Computed values

We ran r2SCAN meta-GGA on AgGaO₂ (Pna2₁) (remark: By 300 K the gap moves by over half of itself, which is too much for a theory of second order) and found that its electron-phonon contribution to the band gap temperature coefficient at 300 K (fixed lattice) is -0.90 meV/K, its explicit (electron-phonon) part of the zero-point shift of E_g is -335 meV and its vibrational correction to the static bandgap at 300 K without lattice expansion is -518 meV. We ran r2SCAN meta-GGA on Ag₆Au₁₂Sb (R3̄) and found that its average volume per atom is 18.5 Å^3/atom. When MgZr4O9 (C2/m) (at 600 K) is calculated with r2SCAN meta-GGA, the frequency at 50% cumulative lattice thermal conductivity for 100 nm grains is 101 cm^-1 and the frequency at 90% cumulative lattice thermal conductivity for 100 nm grains is 245 cm^-1. We ran r2SCAN meta-GGA on Cs₂LiNd(BO₃)₂ (Pbcm) and found that its gravimetric heat capacity at constant volume (298 K) is 0.395 kJ/(kg K). When CuGa2AsSe2 (Cmc21) is calculated with r2SCAN meta-GGA (remark: signs depend on the cell's orientation), the piezoelectric tensor component e15 is 0.05 C/m², the piezoelectric tensor component e24 is 0.19 C/m², the piezoelectric tensor component e31 is -0.06 C/m², the piezoelectric tensor component e32 is -0.01 C/m² and the piezoelectric tensor component e33 is -0.58 C/m². We ran r2SCAN meta-GGA on Zn₂MnS₃ (Cc) (T = 300 K) and found that its lattice thermal conductivity along the a axis within a single 100 nm grain is 7.8 W/(m K), its intragranular κ_lat along the b axis (grain size 100 nm) is 7.0 W/(m K) and its lattice contribution to the thermal conductivity along c within one grain of size 100 nm is 7.9 W/(m K). We ran r²SCAN and r²SCAN+rVV10 on TeF₄ (P2₁2₁2₁) (remark: signs depend on the cell's orientation) and found that its lattice contribution to the linear electro-optic coefficient r63 is 0.58 pm/V, its lattice contribution to the linear electro-optic coefficient r52 is 0.41 pm/V and its lattice contribution to the linear electro-optic coefficient r41 is 0.28 pm/V. We ran r2SCAN meta-GGA on In₄As₃P (P4̄3m) and found that its rate of change of band-gap energy with temperature at 300 K is -0.26 meV/K, its band gap ZPR is -45 meV, its vibrational correction to the energy gap at 300 K including zero-point motion is -98 meV, its E_g(300 K) − E_g(0 K) is -53 meV and its average ion-clamped dielectric constant is 12.10. When ZnMnGa₄Se₈ (C2) (T = 600 K) is calculated with r²SCAN+rVV10, the phonon thermal conductivity is 2.9 W/(m K), the k_L (no isotope scattering) is 3.0 W/(m K), the phonon thermal conductivity κ_ph in grains of size 100 nm is 2.0 W/(m K), the phonon thermal diffusivity is 1.7 mm²/s, the isochoric heat capacity per unit volume is 1.69 MJ/(m³ K) and the anharmonic phonon line width in % of frequency (heat-capacity-weighted average) is 2.0. We ran r²SCAN + SOC on holes in ZnC4N2H4I2 (P21/m) and found that its Seebeck coefficient α for a doping density of 1e+18/cm³ at 900 K is 770 μV/K, its Seebeck coefficient α for a doping density of 1e+19/cm³ at 900 K is 572 μV/K, its Seebeck coefficient α for a doping density of 1e+20/cm³ at 900 K is 374 μV/K and its Seebeck coefficient α for a doping density of 1e+21/cm³ at 900 K is 172 μV/K. We ran r2SCAN meta-GGA on Ni₂Ga₃ (P3̄m1) and found that its median phonon energy weighted by contribution to the resistivity at 77 K is 18 meV. When gamma-Ti3O5 (C2/c) is calculated with r²SCAN+U (remark: has imaginary modes; without LO-TO splitting), the maximum zone-center phonon frequency (no LO-TO splitting) is 703 cm^-1. We ran HSE06 hybrid DFT on electrons in RbPrS₂ (R3̄m) and found that its Seebeck coefficient α for a doping density of 1e+18/cm³ at 300 K is -532 μV/K, its Seebeck coefficient α for a doping density of 1e+19/cm³ at 300 K is -335 μV/K, its Seebeck coefficient α for a doping density of 1e+20/cm³ at 300 K is -153 μV/K and its Seebeck coefficient α for a doping density of 1e+21/cm³ at 300 K is -42 μV/K. When Mg₂HfO₄ (C2/m) (T = 300 K) is calculated with r2SCAN meta-GGA, the lattice thermal conductivity along the a axis within a single 100 nm grain is 4.3 W/(m K), the intragranular κ_lat along the b axis (grain size 100 nm) is 10 W/(m K) and the lattice contribution to the thermal conductivity along c within one grain of size 100 nm is 5.1 W/(m K). We ran r²SCAN+U and HSE06 on CsFe₃(SeO₃)₂F₆ (P3̄m1) and found that its frequency of the highest polar LO mode is 840 cm^-1. We ran r²SCAN+rVV10 and r²SCAN on ZnIn₂Se₄ (I4̄) and found that its k²_max (thickness-shear mode) is 1.8 %, its max. e31,f (clamped film) is 0.25 C/m² and its highest figure of merit for piezoelectric energy harvesting is 0.7 GPa.